Task: estimate the MACE-MPA-0 (machine-learned potential) result for Au2PdSn3 in P-3m1.
Answer: average volume per atom 22.7 Å³ per atom